{"formula": "YAG (Y3Al5O12)", "sg": "Ia-3d", "case": "Co on Y's site", "xc": "DD-RSH-CAM", "d_NN(Co–O) at q = +2 [Å]": 1.94, "distance of the Co atom from the lattice site, charge +2 [Å]": 0.72, "d_NN(Co–O) at q = +1 [Å]": 1.91, "distance of the Co atom from the lattice site, charge +1 [Å]": 0.71, "d_NN(Co–O) at q = 0 [Å]": 2.02, "distance of the Co atom from the lattice site, charge 0 [Å]": 0.53}